Crystal & Space group & Case & Functional & Remark & Result \\
\hline
H_i in a stack of amorphous SiO$_2$ between Ru(0001) electrodes at 1.1 excess O per square nanometre & - & 3.2 Å deep in the electrode from interface 2, areal density 10.5×10¹³ cm⁻² & GGA-PBEsol & one site in one model; only its sign was checked against measurements & electron Schottky barrier shift (positive if the effective work function rises) -0.01 eV \\
tetragonal barium titanate & P4mm, no. 99 & Cu on the Ba site, at the chemical-potential limit giving the lowest formation energy, Δμ(Cu) = 0 eV, Δμ(Ba) = -5.31 eV (elemental references) & r2SCAN with HSE06 band edges & the perfect host is probably unstable at 0 K; not checked against measurements & charge-state +1 formation energy (E$_F$ at the VB maximum) -0.22 eV; charge-state 0 formation energy (E$_F$ at the VB maximum) 1.18 eV; charge-state -1 formation energy (E$_F$ at the VB maximum) 3.79 eV; energy of defect formation with the Fermi level at the gap centre 1.18 eV \\
amorphous InGaZnO4 of low density (4.75 g/cm³) & - & metal with a share of the trapped electrons at an O vacancy holding one H (charge -1; with two electrons trapped on metals) & LAK ΔSCF on r2SCAN geometries & not checked against measurements; a learned potential made the glass; some sites may ionize in a larger cell; most sites are probably less stable than at charge +1 & Zn 2p ΔBE spread (1σ over the 4 selected sites that are Zn) 0.54 eV \\
(110)-oriented Si with an otherwise H-saturated surface & - & reaction SiCl3* + H* → SiCl2* + HCl(g) (elimination from an adsorbed fragment; the group's Cl leaves with the other site's H, and its Si atom bonds to that site) at two bonded surface atoms (Si-SiCl3 and Si-H), 1.25 nm² supercell & r2SCAN+rVV10 & not checked against measurements & reaction energy to the separated products 2.48 eV; reaction energy (to the adsorbed products, before desorption) 2.30 eV; desorption energy of the gaseous byproduct 0.18 eV \\
gaseous CrO2HEt & - & name: ethylhydridodioxochromium & ωB97X-D3(BJ) & - & Hirshfeld charge on Cr 0.63 e; q$_{Hirshfeld}$ per O atom -0.32 e; Hirshfeld charge q of the H atom bonded only to the central Cr -0.07 e; Hirshfeld charge on the ethyl group 0.08 e \\
Si$_{28}$B$_6$P$_4$O$_{75}$ model of BPSG with three B and two P for every 14 Si & - & one NH3 molecule, bottleneck ring of one model cell (7 Si, 1 B, 1 P, 9 O), center-to-nearest-atom distance 2.09 Å in the undisturbed glass, minimum contact distance 2.24 Å (H···O) & r2SCAN on r2SCAN+rVV10 geometries & not checked against measurements; the glass is a bond-switching model; a lower path may be missing & permeation energy barrier ΔE$_{perm}$ (top of the easiest pathway through the glass, with the free gas as zero) 0.61 eV; overall diffusion barrier along the optimal minimum-energy path (MEP) through the glass, referenced to the lowest-energy site 1.43 eV \\
amorphous HfO$_2$ surface with an OH density of 6.7 nm⁻² & - & reaction benzotriazole → C6H4N3* + H* (by N-H scission), 1.19 nm² supercell & rev-vdW-DF2//r2SCAN+rVV10 & not checked against measurements; one patch of a glass that a learned potential made & ΔE$_{rxn}$ (separated reactants → adsorbed products) -1.28 eV \\
SiClF$_3$* on Si/Ti-terminated Ti$_5$Si$_3$(0001) & - & - & rev-vdW-DF2 & the program warned about an electronic state; some starts fell apart, so it may be short-lived & smallest bond length between F of the adsorbate and Ti of the surface 2.05 Å; smallest bond length between Si of the adsorbate and Ti of the surface 2.64 Å; smallest bond length between Cl of the adsorbate and Ti of the surface 2.56 Å; max. F-Si bond length (adsorbate) 1.79 Å; d_Si–Cl of the adsorbed species 2.19 Å \\